[r2SCAN meta-GGA] ThCr2Si2-type BaRu2As2 in I4/mmm, (101) slab, 3.9 Å thin film: ionization energy = 4.3 eV
[HISS] Sr2MnO3Cl in P4/nmm, (100) slab, 7.7 Å thin film (remark: doubtful: this k-mesh is coarse for a metal): ionization energy = 5.5 eV
[MS-B86bl] PdGeSe4 in P2/m, two-dimensional (2D) nanosheet, 2-layer-thick film: ionization energy = 5.6 eV
[r2SCAN meta-GGA] In2Se in C2/m, (001) surface, 12.2 Å film: ionization energy = 4.3 eV
[r2SCAN meta-GGA] silver antimony sulfide in Pnma, (100) slab, 9.3 Å thin film: ionization energy = 5.7 eV
[r2SCAN+D4+SOC] bismuth trifluoride in Cmcm, (100) slab, 9.5 Å thin film: ionization energy = 7.3 eV
[r2SCAN meta-GGA] GeSSe, two-dimensional (2D) nanosheet (remark: doubtful): ionization energy = 4.8 eV
[r2SCAN meta-GGA] Rb2NaIrBr6 in P-3m1, (10-10) slab, 12.7 Å thin film: ionization energy = 5.2 eV
[DFT (PBEsol)] Si3C in P-6m2, (11-20) surface, 8.5 Å film: ionization energy = 4.7 eV
[r2SCAN meta-GGA] Li2ZrO3 in Cmmm, (010) surface, 9.5 Å film: ionization energy = 6.2 eV
[HSE12+SOC] Ga2PSb in P3m1, (11-20) slab, 4.1 Å thin film: ionization energy = 5.8 eV
[vdW-DF2] tin telluride in Pnma, two-dimensional (2D) nanosheet, thickness 1 layer: ionization energy = 4.9 eV
[DFT (PBEsol)] CsTlCu2Cl4 in I222, (100) slab, 7.4 Å thin film: ionization energy = 5.6 eV
[MS0] cesium nonachlorodibismuthate in P321, (10-11) slab, 10.8 Å thin film: ionization energy = 6.4 eV
[r2SCAN meta-GGA] Cd5S3SeTe in Imm2, (010) slab, 4.3 Å thin film: ionization energy = 5.5 eV
[r2SCAN+D4] Cd2ZnS2Te in Imm2, (100) slab, 4.1 Å thin film: ionization energy = 5.7 eV